Within DD-PBE0 on HSE06 geometries, a B(Si)-Crᵢ pair in diamond cubic Si (charge 0, spin 5/2, about C3v symmetry, nucleus: Si with 1 B at 2.16 Å, 3 Si at 2.37 to 2.46 Å and 1 Cr at 2.59 Å, 2.59 Å from the atom with the most spin, mean of 3 alike) (remark: the isotropic part lacks core polarization) is found to have an isotropic ²⁹Si hyperfine coupling a of 4.27 MHz and an axial ²⁹Si hyperfine coupling b (A∥ = a + 2b) of -1.68 MHz.